Simulation summary

formula	space group	case	method	remark	result
YCuIn5	P4/mmm	neutral In-on-Y antisite, 28-atom cell	HSEsol	-	DOS near E_F (about ±0.4 eV) 0.373 states/eV per atom
ordered Mg0.8Zn0.2Se	I-4m2, tetragonal	-	PBEsol	-	hole effective mass m_h* harmonically averaged over directions 0.491 m_0; G_H 16.95 GPa; E_Hill 45.77 GPa; c11 80.01 GPa; c12 28.07 GPa
BaGe2	Pnma	Bi substituting for Ge (site 1 of 3), 1 in 32	PBEsol	-	energy of substitution 0.39 eV
SSe9Sn3Ti2	P1, triclinic	Br_Se (site 6 of 9), 1 out of 18	N12	-	DOS near E_F (about ±0.4 eV) 0.332 states/eV per atom
(010)-oriented Al2GaPSb2 surface	Cm, monoclinic	8.4 Å thick	HSEsol	-	electron affinity (EA) 4.01 eV
(010)-oriented AsCdNa surface	Pnma, orthorhombic	8.9 Å thick	PBEsol+D3(BJ)	-	ionisation energy 3.89 eV
TaNbP2	Pc	-	SevenNet-l3i5+D3(BJ) (machine-learned potential)	-	incompressibility 200 GPa
FeMnSi2	Fm-3m, cubic	Re_Mn, 1 out of 8	PBEsol	-	DOS near E_F (about ±0.4 eV) 0.725 states/eV per atom
BaLaAgS3	Cmcm	Bi substituting for S (5-fold site), 1 in 18	TM	-	total spin moment per cell 1 μB; maximum site-projected spin moment 0.308 μB
SnGe3S2Te2	Pm	N substituting for S (5-fold site), 1 in 8	r2SCAN	-	a-axis length 6.148 Å; b-axis length 4.078 Å; lattice parameter c 8.782 Å; avg. dopant–NN distance (5 neighbors) 2.545 Å; change in average atomic volume -1.015 %
(10-10)-oriented AlCr2 surface	P-3m1, trigonal	3.5 Å thick	PBEsol	-	DOS near E_F (about ±0.2 eV) 0.880 states/eV per atom
(100)-oriented CoLaSb2 surface	P4/nmm, tetragonal	8.7 Å thick	r2SCAN	-	electron work function 3.79 eV
RbNa5As2	Immm	neutral As vacancy, 32-atom cell	HSE06	-	maximum site-projected spin moment 0.020 μB
NbTa2W3	Cmmm, orthorhombic	neutral W_Ta (site 2 of 3), 36-atom supercell, elemental reference states	LDA	doubtful: it includes the strain energy of another functional's geometry	ΔE_f 0.06 eV
rock-salt InSe	Fm-3m	Hf substituting for In, 1 in 16	r2SCAN	-	DOS near E_F (about ±0.4 eV) 0.412 states/eV per atom
Ti2Sn	P63/mmc	Co substituting for Sn, 1 in 12	HSE06	-	DOS near E_F (about ±0.4 eV) 0.637 states/eV per atom
BHf4In2N	P-3m1, trigonal	-	HSE06	-	calculated band gap E_g 0.00 eV
V2W5	C2/m	(001) surface, 13.7 Å film	PBEsol	-	electron work function 4.01 eV
(110)-oriented Ag8Pd surface	I4/mmm, tetragonal	12.1 Å thick	MVS	-	calculated band gap E_g 0.00 eV
C4Nb2Ta2Ti	Cm, monoclinic	-	OFR2	-	DOS near E_F (about ±0.4 eV) 0.412 states/eV per atom
LaBi2Sb2	Cmcm	(110) surface, 8.8 Å film	r2SCAN	doubtful: it includes the strain energy of another functional's geometry	surface energy σ 0.47 J/m^2
Ni7Cu3	C2/m	(100) surface, 12.3 Å film	PBEsol	-	DOS near E_F (about ±0.2 eV) 1.413 states/eV per atom; near-E_F spin polarization -68.56 %; maximum site-projected spin moment 0.651 μB
W5Mo2	R-3m	neutral W vacancy (next to 4 Mo and 4 W), 28-atom cell, W-rich	rMS-RPBEl	doubtful: it includes the strain energy of another functional's geometry	ΔE_f 3.52 eV
wolframite-type gallium tantalate	-	Pt_Ga, 1 out of 4	PBEsol	-	energy of substitution 4.95 eV